First-principles data

## SiC (P6_3mc, hexagonal), N_Si at a 90° Si-core Shockley partial on the (0001) basal plane, 4H polytype, Burgers vector 1/3⟨1-100⟩, line along ⟨11-20⟩, glide plane (0001), core structure: glide set, with the double-period reconstruction, one defect per 12.3 Å of line
dielectric-dependent r²SCAN hybrid on r²SCAN geometries results
remark: the same calculation in r2SCAN missed its lab check in Si
Eb to the dislocation (Eb > 0 attractive), EF at midgap, q_core = 0, q_bulk = +1: 3.46 eV